Simulation summary

Compound	System	Theory	Remark	Result
thermally driven ALD of rhodium on Rh(111) in [RhCp(η4-butadiene)]–CH₃CH₂I–H₂ ABC cycles	doses: 10 Pa for 2 s then 100 Pa for 10 s then 100 Pa for 10 s, with 5 s purges	a mean-field microkinetic model on optB88-vdW//rev-vdW-DF2 (worse than guessing on published processes)	this model missed its lab check; the precursor already loosens a ligand as it lands; the model has no sink for the precursor's carbon, so any that stays limits growth; self-limited growth, with solid C favoured	net Rh gain per ALD cycle at a substrate temperature of 200 °C 0.21 atoms/nm²; net Rh gain per ALD cycle at a substrate temperature of 300 °C 1.8 atoms/nm²
thermal ALD of RhSi on Si-terminated MnP-type RhSi(011) (axes b < a < c) from Rh(CH2CHCH2)3, then SiH4, then H2	doses: 10 Pa for 2 s then 100 Pa for 10 s then 100 Pa for 10 s, with 5 s purges	a mean-field microkinetic model on r2SCAN+rVV10//rev-vdW-DF2 (worse than guessing on published processes)	this model missed its lab check; depends on steps whose barriers are unknown; growth from the precursor alone may be false; the precursor already loosens a ligand as it lands; the model has no sink for the precursor's carbon, so any that stays limits growth; self-limited growth	net Rh gain per ALD cycle at a substrate temperature of 200 °C 3.5 atoms/nm²; net Si gain per ALD cycle at a substrate temperature of 200 °C 4.6 atoms/nm²; net Rh gain per ALD cycle at a substrate temperature of 300 °C 3.3 atoms/nm²; net Si gain per ALD cycle at a substrate temperature of 300 °C 4.4 atoms/nm²